First-principles data

Compound, Space group, System, Functional, ΔE_rxn for hydrolytic decomposition yielding SiH4 [eV per H₂O]
ScNi4Si, Cmmm, anion: Si, DFT-r2SCAN, -1.65